DFT results

crystal, symmetry, system, theory, remark, γ_surf [J m⁻²]
CuNb2Te4(001), "Pm, No. 6", -, r²SCAN+rVV10, -, 0.47
Hf3P, P42/n, (120) surface, r²SCAN, -, 2.06
Y8TiN6, R-3, (2-1-19) surface, GGA-PBEsol, -, 1.16
CsSmCdTe3(130), "Cmcm, No. 63", -, r²SCAN, -, 0.27
ScSbO3(10-10), "R3m, No. 160", -, r²SCAN, -, 0.88
Zr3GeSi, Cmmm, (120) surface, r²SCAN, -, 2.01
Bi2PdO4(111), "P4/ncc, No. 130", -, r²SCAN, -, 0.64
Sn2MoO6, P21/c, (001) surface, r²SCAN, -, 0.51
Y3Cu2Ga9(130), "Immm, No. 71", -, r²SCAN, -, 1.00
YMn4Ga4Al4, I4/mmm, (101) surface, r²SCAN, -, 1.40
Sc2SbTe(10-17), "R-3m, No. 166", -, r²SCAN+rVV10, -, 0.80
Mg2Si2Sb3P, C2, (30-1) surface, r²SCAN, -, 0.60
Ca5Ga6O14, Cmc21, (111) surface, r²SCAN, -, 1.10
monoclinic Lu4Al2O9(11-1), -, -, r²SCAN, -, 1.43
Sm-type Tb(0001), -, -, r²SCAN+rVV10, -, 1.25
BiO2, C2/c, (100) surface, r²SCAN, -, 0.67
DyFe2Si2(001), "I4/mmm, No. 139", -, r²SCAN, -, 2.02
Ca3SnH2(221), "Cmcm, No. 63", -, r²SCAN, -, 0.69
OsSbTe(001), "P21/c, No. 14", -, r²SCAN+rVV10, -, 1.36
Cu6Sn5(111), "C2/c, No. 15", -, r²SCAN, -, 0.88
Tl2CdGeTe4(110), "I-42m, No. 121", -, r²SCAN, -, 0.16
LiSrSb(210), "Pnma, No. 62", -, r²SCAN, -, 0.63
YAuS2(10-10), "P63/mmc, No. 194", -, r²SCAN, -, 0.48
InGeS3(0001), "P-31m, No. 162", -, r²SCAN+rVV10, -, 0.13
La2Rh(001), "Pnma, No. 62", -, r²SCAN, -, 0.68
Bi4Al2S9(01-12), "P-3c1, No. 165", -, r²SCAN+rVV10, -, 0.42
K3In4Bi4(105), "Immm, No. 71", -, r²SCAN+rVV10, perhaps lowered by a distortion, 0.38
Zr2CuGe4(111), "Cmcm, No. 63", -, r²SCAN+rVV10, -, 1.78
In2S(10-14), "R-3m, No. 166", -, r²SCAN+rVV10, -, 0.39
Pr3AsSe2, P-3m1, (01-12) surface, r²SCAN, -, 0.59
MgGaF5(010), "C2221, No. 20", -, r²SCAN, -, 0.86
Ta3Nb3Sn2(12-32), "R32, No. 155", -, r²SCAN, -, 2.04